Simulation summary

Q: What does HSE06-D3(BJ)//r2SCAN+rVV10 give for an inhibitor layer of butylsilane (bound by SiH3(nBu) + H* → SiC4H11* + H2) on amorphous HfO2 with 6.7 OH/nm² (1.19 nm² cell) (remark: r2SCAN+rVV10 missed its lab check on layers' densities and losses; one patch of a glass that a learned potential made; this layer may not form)?
A: The saturation coverage, until sites run out or further molecules gain over 0.6 eV less than the first is 4.2 molecules per nm².

Q: What does transition-state theory on r2SCAN+rVV10 give for the reaction [C4H7O2]* + Ru(tmm)(CO)3 → [C4H7O2]Ru(tmm)(CO)2* + CO (Ru(tmm)(CO)3 = tricarbonyl(trimethylenemethane)ruthenium) at a full inhibitor layer of butanoic acid (bound by nPrCOOH → C4H7O2* + ½ H2; 5.6 per nm²), less one molecule per cell, on bare TiN(100) (1.78 nm² cell, gas at 10 Pa) (remark: not checked against measurements; from a constrained structure, not a true saddle; its electronic state is in doubt; the final products' energy is unknown; with estimated vibrations)?
A: The log10(net TOF / s⁻¹) at 150 °C, without competing reactions is -50.9, the log10(net TOF / s⁻¹) at 250 °C, without competing reactions is -41.6 and the log10(net TOF / s⁻¹) at 350 °C, without competing reactions is -35.3.

Task: estimate the transition-state theory on r2SCAN+rVV10 result for the reaction [C8H17S]* + MoCl5 → Cl* + [C8H17S]MoCl4* at a full inhibitor layer of 1-octanethiol (bound by OctSH → C8H17S* + ½ H2; 6.1 per nm²), less one molecule per cell, on bare W(110) (1.48 nm² cell, gas at 10 Pa) (remark: not checked against measurements; from a constrained structure, not a true saddle; the adsorbed precursor is ionized, so this holds only at about one per cell; the separated products may be too high; the top may be a constrained point on the way into the layer; with estimated vibrations).
Answer: log10(net TOF / s⁻¹) at 250 °C, without competing reactions 3.9, log10(net TOF / s⁻¹) at 400 °C, without competing reactions 3.1 and log10(net TOF / s⁻¹) at 550 °C, without competing reactions 2.5

Q: What does transition-state theory on r2SCAN+rVV10 give for the reaction O-H* + AlHMe2 → O-AlHMe* + CH4 (AlHMe2 = hydridodimethylaluminium) at a full inhibitor layer of (dimethylamino)trimethylsilane (bound by SiMe3(NMe2) + H* → SiC3H9* + C2H7N; 2.8 per nm²), less one molecule per cell, on amorphous SiO2 with 4.1 OH/nm² (1.45 nm² cell, gas at 10 Pa) (remark: not checked against measurements; one patch of a glass that a learned potential made; the slab has a lower form; with estimated vibrations)?
A: The lg(k_des/s⁻¹) for gaseous product desorption, T = 250 °C is 12.1 and the decadic logarithm of the reaction probability per incident molecule at 250 °C is -2.7.